r2SCAN+rVV10 gives triclinic C₁₄H₁₀Cl₂N₂O (P1̄) an average Bader volume of C of 10.0 Å3, an average Bader volume of H of 5.9 Å3, an average Bader volume of O of 18.2 Å3, an average Bader volume of N of 16.4 Å3 and an average Bader volume of Cl of 30.4 Å3.
r2SCAN+U gives triclinic V₃O₂F₆ (P1̄) an average Bader volume of V of 7.5 Å3, an average Bader volume of O of 12.7 Å3 and an average Bader volume of F of 13.3 Å3.